Simulation summary

SnSi2Ge3 (P3m1), neutral O interstitial, 24-atom cell, from the pure elements
functional: PBEsol
formation energy: -2.3 eV

Al1 As2 Ga3 P1 Sb1 (P1), neutral V_P, 32-atom simulation cell, with respect to the elemental phases
functional: PET-OMat-S (machine-learned potential)
formation energy: 3.1 eV

In3AlN4 (Pm), neutral In-on-Al antisite, 32-atom cell, from the pure elements
functional: PBEsol
formation energy: 2.6 eV

HfO2 (P-3m1), neutral O vacancy, 27-atom cell, O-rich
functional: r2SCAN+rVV10
remark: doubtful: it includes the strain energy of another functional's geometry
formation energy: 7.4 eV

Al1 Hg1 In1 S2 Se2 (C2), neutral V_Hg, 35-atom simulation cell, with respect to the elemental phases
functional: r2SCAN+D3(BJ)
remark: doubtful: it includes the strain energy of another functional's geometry
formation energy: 3.1 eV

F3 Rh1 (R-3c), neutral V_Rh, 32-atom supercell, Rh-rich conditions
functional: r2SCAN
remark: doubtful: it includes the strain energy of another functional's geometry
formation energy: 4.7 eV

Ca1 Cl1 F1 (P63/mmc), neutral V_F, 24-atom simulation cell, with respect to the elemental phases
functional: PBE
formation energy: 6.3 eV

As2 Ga1 In2 Sb1 (P-3m1), neutral V_Sb, -0.8% biaxial epitaxial strain on (0001) (ordered-phase indexing), 24-atom simulation cell, elemental phases as reference
functional: PBE
formation energy: 0.0 eV

Co3Ni2Si10 (C2/m), neutral Si vacancy (site 2 of 5), 45-atom cell, from the pure elements
functional: PET-MAD-S 1.6 (machine-learned potential)
formation energy: 2.0 eV

C3 Nb1 Ta1 V1 (P3m1), neutral C_i, 24-atom simulation cell, with respect to the elemental phases
functional: PBE
remark: doubtful: it includes the strain energy of another functional's geometry
formation energy: 5.2 eV

Sb6SSe4Te4 (Cm), neutral Sb vacancy (site 1 of 4), 30-atom cell, from the pure elements
functional: r2SCAN+D4
remark: doubtful: it includes the strain energy of another functional's geometry
formation energy: 1.3 eV

Cl1 Li1 (Immm), neutral V_Cl, Cl-rich chemical potentials, 54 atoms per supercell, biaxial ε∥ = +1.5% in (110)
functional: PBEsol
formation energy: 4.6 eV